Computed values

r²SCAN+rVV10 gives P63/mmc Ti3Al(0001) on Fd-3m MgAl2O4(111) (remark: this method failed a lab check: work of separation) a work of separation (WoS) of 2.99 J m⁻².
r²SCAN+rVV10 predicts that Cmcm ScGe(111) on P-3m1 Ta2C(0001) has a work of separation (WoS) of 3.77 J m⁻², a shortest distance across the interface of 2.61 angstrom and a contact potential difference Φ(ScGe) − Φ(Ta₂C) of -0.91 eV.